First-principles data

## SiH3SiH2SiH2 adsorbed on Ni/Si-terminated NiSi(111) precovered with 1.9 (EtCp) per nm², 1.54 nm² cell
rev-vdW-DF2 results
shortest bond from adsorbate Si to surface Si: 2.36 Å
longest Si-H bond length within the adsorbate: 1.50 Å
longest Si-Si bond length within the adsorbate: 2.35 Å